Computed values

MgCd3ZnTe5 (space group #160), (11-20) surface, 6.8 Å film
functional: GGA-PBEsol
average nearest-neighbour interatomic distance: 2.713 Å
extent of the slab's atomic coordinates along the surface normal: 5.017 Å
shortest interatomic distance: 2.577 Å

In2Ga3As5 (space group #44), (100) surface, 6.3 Å film
functional: GGA-PBE
average nearest-neighbour interatomic distance: 2.529 Å
extent of the slab's atomic coordinates along the surface normal: 4.781 Å
shortest interatomic distance: 2.470 Å